Computed values

Compound & Symmetry & System & Theory & net spin moment [μB/atom] \\
\hline
perovskite YVO$_3$ & Pnma & Pnma starting geometry & DFT-PBE & 0.4 \\
CrFeCoZn & F$\bar{4}$3m & - & DFT-r2SCAN & 1.8 \\
TiCr2Ge6 & C222 & -3% biaxial strain in the (001) plane & DFT-PBE & 0.2 \\
rutile VO$_2$ & P4$_2$/mnm & - & vdW-DF-cx & 0.3 \\